Task: estimate the r²SCAN+SOC result for LaPdSn2 (Cmcm).
Answer: calculated band gap Eg 0.00 eV

Q: What does DFT-PBEsol give for V2W7 (P-3m1)?
A: The D(E) averaged from about 0.2 eV below to about 0.2 eV above EF is 0.386 states/eV per atom.

Q: What does DFT (LDA) give for the (100) surface plane of orthorhombic CaTiN2 (Pmmn) (7.2 Å film)?
A: The calculated band gap Eg is 1.46 eV.

Task: estimate the DFT-r2SCAN result for a two-dimensional (2D) nanosheet of monoclinic ordered Sn0.5Ge0.5Se2 (C2/c) (2 layers).
Answer: ionization potential (IP) 6.10 eV

Task: estimate the WC result for monoclinic SrV2O6 (C2/m).
Answer: mh* (harmonic average over directions) 1.567 m0

Task: estimate the DFT-PBEsol result for a neutral H interstitial in CuFe2S3 (Pnma) (24-atom cell) (remark: doubtful).
Answer: largest atomic shift in the host crystal 0.085 angstrom

Task: estimate the DFT (LDA) result for Ag substituting for In in CaIn2 (P63/mmc) (8.33% Ag).
Answer: D(E) averaged from about 0.4 eV below to about 0.4 eV above EF 0.324 states/eV per atom

Q: What does DFT-HSE06 give for the (100) surface plane of tetragonal MgRu2Ge2 (I4/mmm) (8.4 Å film) (remark: doubtful: it includes the strain energy of another functional's geometry)?
A: The surface energy is 1.84 J/m2.

Q: What does GAM give for the Pt_Ag defect in tetragonal Y2RuAgC (P4/mmm) (1 in 6)?
A: The D(E) averaged from about 0.4 eV below to about 0.4 eV above EF is 0.530 states/eV per atom.

Q: What does DFT (LDA) give for Tl2SnF2Br4 (C2/m) (remark: doubtful: it includes the strain energy of another functional's geometry)?
A: The formation energy is -1.61 eV per atom.

Task: estimate the TM result for the (010) surface plane of monoclinic NbWPd2Si2 (P21/m) (3.7 Å film).
Answer: calculated band gap Eg 0.00 eV

Q: What does r²SCAN+SOC give for NbRh2Zn (I4/mmm)?
A: The D(E) averaged from about 0.4 eV below to about 0.4 eV above EF is 0.356 states/eV per atom.

Task: estimate the WC result for the (010) surface of AgCdGaTe3 (Cm) (6.7 Å film) (remark: doubtful: it includes the strain energy of another functional's geometry).
Answer: surface energy 0.32 J/m2

Q: What does PBEsol+DMFT give for Ni2CuIn (I4/mmm)?
A: The maximum long-time d-shell magnetic moment in the paramagnetic phase is 0.052 μB, the instantaneous d-shell moment (maximum over sites) is 0.962 μB and the quasiparticle mass enhancement factor m*/mb is 1.348.

Task: estimate the HISS result for the V_Ga^0 defect (5-fold site) in tetragonal Y2AgCu4Ga3 (P-4m2) (30-atom cell).
Answer: D(E) averaged from about 0.4 eV below to about 0.4 eV above EF 0.406 states/eV per atom

Task: estimate the DFT-HSE06 result for the (11-20) surface of La4N2O (R-3m) (9.1 Å film).
Answer: D(E) averaged from about 0.2 eV below to about 0.2 eV above EF 0.394 states/eV per atom